Crystal; Symmetry; Case; Functional; Remark; Result
m-ZrO2; -; defect pair of La replacing Zr and Ta replacing Zr, energetically preferred configuration in each charge state; DD-r2SCAN; "the supercell may bias an open shell's anisotropy; not checked against measurements"; "min eig(P_ij), elastic dipole tensor, q = -1, E_F − E_VBM = 0 (positive for expansion) 9.2 eV; intermediate principal double-force moment of the defect (elastic dipole, positive = expansive), charge -1, Fermi level at the top of the valence band 14.9 eV; largest principal value of the elastic dipole tensor in charge state -1 with the Fermi level at the VBM (positive for lattice expansion) 19.7 eV"
alpha-Al2O3; #167; Na replacing Al, spin magnetic moments of 2 and 3 μB in charge states +2 and +1, respectively, metastable in charge state +1; DD-r2SCAN; "the spin is unsure; a lower electronic state was found; such values missed their lab check"; "reorganization energy in charge state +2, from the optimized geometry of charge state +1 1.43 eV; Huang–Rhys factor S for relaxation in charge state +2 from the geometry of charge state +1 16; effective phonon frequency ħΩ for charge state +2 in the +2/+1 configuration coordinate diagram 84 meV; reorganization energy in charge state +1, from the optimized geometry of charge state +2 5.25 eV; Huang–Rhys factor S for relaxation in charge state +1 from the geometry of charge state +2 96; effective phonon frequency ħΩ for charge state +1 in the +2/+1 configuration coordinate diagram 53 meV"
the reaction CH2C(C)CH* → CH2CC* + CH* on Al/Cu-terminated η2-CuAl(001) (axes b < c < a); -; -; optB88-vdW//rev-vdW-DF2; the same calculation in rev-vdW-DF2 missed its lab check; activation energy (E_a) relative to the adsorbed reactant state 1.44 eV
bulk LaCl3; P63/m; etch reaction LaCl3(s) + 2 CH3OH(g) → LaCl(OCH3)2(g) + 2 HCl(g); HSE06-D3(BJ)//r2SCAN+rVV10; only r2SCAN+rVV10 has a lab check's verdict; overall energy of reaction per atom etched 4.75 eV
ferroelectric LiTaO3; #161; Sr replacing Ta; r2SCAN; this charge state isn't settled; "net atomic charge of Sr from Bader analysis, defect charge state +3 1.64 e; net atomic charge of Sr from Bader analysis, defect charge state +1 1.64 e; net atomic charge of Sr from Bader analysis, defect charge state -3 1.58 e"
HfB2; #191; migration of the Re interstitial; r2SCAN; "not checked against measurements; may not be converged with the cell's size"; solution energy at the highest saddle point, relative to bulk Re 15.01 eV
amorphous indium zinc oxide with an atomic In:Zn ratio of 1:2; -; "Zn atom (bonded to 4 O; 3.22 Å from the defect) at an O vacancy with two H 4.1 and 4.2 Å away (charge 0; as two H on metals; the missing O was bonded to 4 In; the metals nearest to the vacant site are In at 2.3 Å, In at 2.6 Å, In at 2.6 Å, In at 2.8 Å and Zn at 3.0 Å)"; HSE06 on r2SCAN geometries; "such values missed their lab check; a learned potential made the glass"; nuclear quadrupole coupling constant C_Q of ⁶⁷Zn 43.0 MHz
amorphous SiO2 surface with 4.1 OH groups per nm²; -; "band of the Si-O stretch of O bonded to Hf and Si (mixed with the C-C stretch of CH3 bonded to C; the higher in wavenumber of 2 such; one mode per cell) at the reacting site before the step (O)2Hf(NEtMe)2* + H2O → (O)2Hf(NEtMe)(OH)* + HNEtMe (earlier: Hf(NEtMe)4 binds at O-H and loses NEtMe as HNEtMe, then the grafted group loses NEtMe as HNEtMe to another O-H), 1.5 nm² per periodic cell"; r2SCAN+rVV10; one small patch, and a learned potential made the glass; "average bond length for the stretching mode 1.600 Å; axial component of the bond's Cartesian interatomic force constant 27.6 eV/Å²; relative contribution of the named vibration to the band 36 %"
reaction Ni(CH2CHCH2)(Cp)* → Ni(CH2CCH2)(Cp)* + H* on Ni-terminated δ-Ni2Si(100) (axes b < a < c) precovered with 7.6 H per nm²; -; slab cell with a surface area of 1.05 nm²; harmonic transition-state theory on r2SCAN+rVV10//rev-vdW-DF2; "the same calculation in rev-vdW-DF2 missed its lab check on clean surfaces' barriers; the layer rearranges into a higher form than its reference, and a lower one may exist; an adsorbate's ring lies on the surface, and has nearly left its metal; the surface itself rearranges; only an estimate, as no saddle converged; may be too fast, as any rise to the separated fragments isn't counted"; "log10 of the forward rate constant in s⁻¹ at 200 °C 4.0; log10 of the forward rate constant in s⁻¹ at 300 °C 5.6; log10 of the forward rate constant in s⁻¹ at 400 °C 6.8"
amorphous HfO2 with a surface OH density of 6.7 nm⁻²; -; "C atom (bonded to 3 H and C; one of 3 alike) of intact adsorbed tBuOH, surface coverage 0.84 nm⁻²"; r2SCAN ΔSCF on r2SCAN+rVV10 geometries; "its lab check passed, but had no case like this; one small patch, and a learned potential made the glass"; C 1s core-level binding energy (CLBE, from the surface's pre-adsorption vacuum level, aligned to one measured peak) 289.76 eV
periclase (MgO); -; V_O-mediated F_O diffusion, path: the lowest for long-range travel, charge +3; r2SCAN; "the pair may not be bound; not checked against measurements"; "ΔP_min, lowest principal value of the transition-state elastic dipole tensor less the orientational average of the ground-state one (P > 0 for expansion) -1.8 eV; intermediate principal component of the activation elastic dipole, saddle point minus orientation-averaged ground state (positive if it expands the crystal) 6.4 eV; largest principal value of the saddle-point elastic dipole tensor relative to the orientationally averaged ground-state dipole tensor (positive for lattice expansion) 14.0 eV"
amorphous gallium zinc oxide with an atomic Ga:Zn ratio of 1:2; -; "Zn atom (bonded to 4 O; 3.43 Å from the defect) at interstitial H (charge -1; as H on metal; nearest metals Zn at 1.6 Å, Zn at 1.7 Å, Zn at 2.0 Å, Zn at 2.7 Å and Zn at 3.4 Å)"; HSE06 on r2SCAN geometries; "such values missed their lab check; a learned potential made the glass; usually not the lowest form at this charge"; nuclear quadrupole coupling constant C_Q of ⁶⁷Zn 20.9 MHz